First-principles data

r2SCAN run on V₉O₁₇(011̄) in P1̄, terminated by O (out of VO₂), with V beneath and, on the other side, O-terminated, with VO (out of VO₂) and O beneath finished: averaged surface energy E_surf = 1.11 J/m², average isotropic surface stress (positive = tensile) = -0.2 N/m
r2SCAN run on A15 V₃Au(110), Au-terminated, with V beneath and, on the other side, V-terminated, with V and V beneath finished: averaged surface energy E_surf = 2.43 J/m², average isotropic surface stress (positive = tensile) = 2.0 N/m
r2SCAN run on CaCoNiSi₂(103) in I4̄m2, Co-terminated, with Si beneath and, on the other side, Ni-terminated, with Si beneath finished: averaged surface energy E_surf = 1.36 J/m², average isotropic surface stress (positive = tensile) = -0.3 N/m
r2SCAN run on ordered Hf₀.₇₅Ti₀.₂₅O₂(001) in I4̄2m, terminated by 2 O, with HfTi beneath and, on the other side, terminated by 2 O, with 2 Hf beneath finished: averaged surface energy E_surf = 1.33 J/m², position of filled surface states above the valence band edge = 0.48 eV, average isotropic surface stress (positive = tensile) = 3.0 N/m
r2SCAN run on ErCo2Si2 in I4/mmm, (001) surface, ending in Si over 2 Co and, on the other side, ending in Er over Si finished: averaged surface energy E_surf = 1.90 J/m², average isotropic surface stress (positive = tensile) = 0.2 N/m
r2SCAN run on BaPdSi3 in I4mm, (101) surface, ending in Si over Pd and, on the other side, ending in Ba over Si and Si finished: averaged surface energy E_surf = 0.99 J/m², average isotropic surface stress (positive = tensile) = 1.7 N/m
r2SCAN run on CuAuAl₄(001) in P4/mmm, Au-terminated, with 2 Al beneath and, on the other side, terminated by 2 Al, with Cu beneath finished: averaged surface energy E_surf = 1.61 J/m², average isotropic surface stress (positive = tensile) = 0.5 N/m
r²SCAN+rVV10 run on Ca3MgNi2 in C2/m, (20-1) surface, ending in half a plane of Ca over Mg and, on the other side, ending in half a plane of Ca over CaNi finished: averaged surface energy E_surf = 0.70 J/m², average isotropic surface stress (positive = tensile) = 0.4 N/m
r2SCAN run on MnSn3 in Cmce, (001) surface, ending in 4 Sn over Sn and, on the other side, ending in Sn over 2 Mn finished: averaged surface energy E_surf = 0.69 J/m², average isotropic surface stress (positive = tensile) = -0.1 N/m
r2SCAN run on Fe₁₄CoAl(001) in Cmmm, Fe₂CoAl-terminated, with 4 Fe beneath and, on the other side, terminated by 4 Fe, with 4 Fe and 4 Fe beneath finished: averaged surface energy E_surf = 2.43 J/m², average isotropic surface stress (positive = tensile) = 1.7 N/m
r2SCAN run on γ-Au₅Zn₈(100) in I4̄3m, terminated by a half layer of Zn, with 2 Zn and 4 Au beneath and, on the other side, terminated by a half layer of Zn, with Au beneath finished: averaged surface energy E_surf = 0.96 J/m², average isotropic surface stress (positive = tensile) = 0.0 N/m
r2SCAN run on Y₃AsO₆(110) in Cmc2₁, O-terminated, with As beneath and, on the other side, Y-terminated, with O beneath finished: averaged surface energy E_surf = 0.79 J/m², average isotropic surface stress (positive = tensile) = 0.6 N/m
r2SCAN run on Y₂Co₃Si₅(110) in C2/c, terminated by a half layer of Y, with Si beneath finished: averaged surface energy E_surf = 1.96 J/m², average isotropic surface stress (positive = tensile) = 1.1 N/m
r²SCAN+rVV10 run on BaIn2As2 in P2/m, (001) surface, ending in Ba over In and, on the other side, ending in In over As finished: averaged surface energy E_surf = 0.56 J/m², average isotropic surface stress (positive = tensile) = -0.1 N/m
r2SCAN run on MgBeO₂(110) in Pna2₁, BeO-terminated, with BeO beneath and, on the other side, O-terminated, with Be, O and Mg beneath finished: averaged surface energy E_surf = 1.35 J/m², position of filled surface states above the valence band edge = 0.15 eV, lowest empty surface level below the bottom of the conduction band = 1.01 eV, average isotropic surface stress (positive = tensile) = -0.6 N/m
r2SCAN run on Sc₆Ga₂CO(101) in P4/mmm, ScGa-terminated, with Sc₂C beneath and, on the other side, Sc₂O-terminated, with ScGa beneath finished: averaged surface energy E_surf = 1.67 J/m², average isotropic surface stress (positive = tensile) = 1.3 N/m
r2SCAN run on Nb4Fe2N in Fd-3m, (110) surface, ending in half a plane of Fe over 2 Nb and, on the other side, ending in half a plane of Fe over Nb3Fe2N finished: averaged surface energy E_surf = 2.69 J/m², average isotropic surface stress (positive = tensile) = 2.6 N/m
r2SCAN run on Sr₂Ni₄InSb₃(100) in P4̄m2, SrNi₂InSb-terminated, with SrNi₂Sb₂ beneath and, on the other side, SrNi₂Sb₂-terminated, with SrNi₂InSb beneath finished: averaged surface energy E_surf = 0.86 J/m², average isotropic surface stress (positive = tensile) = 1.7 N/m
r2SCAN run on ordered W₀.₂₅Mo₀.₇₅(001) in P4/mmm, Mo-terminated, with Mo and W beneath and, on the other side, Mo-terminated, with W beneath finished: averaged surface energy E_surf = 3.55 J/m², average isotropic surface stress (positive = tensile) = 3.1 N/m
r2SCAN run on B20 AuBe(110), AuBe-terminated, with Au beneath and, on the other side, Be-terminated, with Be beneath finished: averaged surface energy E_surf = 1.33 J/m², average isotropic surface stress (positive = tensile) = 0.9 N/m
r2SCAN run on Sr₆Pd₂Au(0001) in P3̄1m, terminated by 3 Sr, with 2 Pd beneath and, on the other side, Au-terminated, with 3 Sr beneath finished: averaged surface energy E_surf = 0.47 J/m², average isotropic surface stress (positive = tensile) = -0.2 N/m
r2SCAN run on ZnAl₂GeN₄(110) in I4̄2m, ZnGeN₂-terminated, with N beneath and, on the other side, N-terminated, with 2 Al beneath finished: averaged surface energy E_surf = 2.26 J/m², position of filled surface states above the valence band edge = 0.56 eV, lowest empty surface level below the bottom of the conduction band = 0.36 eV, average isotropic surface stress (positive = tensile) = -0.7 N/m
r²SCAN+rVV10 run on Sb₈Te₉(0001) in R3̄m, Te-terminated, with Sb, Te, Sb, Te, Te, Sb, Te, Sb, Te and Sb beneath and, on the other side, Te-terminated, with Sb, Te, Sb, Te and Sb beneath finished: averaged surface energy E_surf = 0.17 J/m², work of cleavage = 21.0 meV Å⁻², average isotropic surface stress (positive = tensile) = 0.2 N/m
r2SCAN run on FeNb₃S₆(101̄1) in P6₃22, Nb-terminated, with S, S, Nb, S and Fe beneath and, on the other side, S-terminated, with S, Nb, S, S, Nb, S, S, Nb, S and Fe beneath finished: averaged surface energy E_surf = 1.35 J/m², average isotropic surface stress (positive = tensile) = 0.5 N/m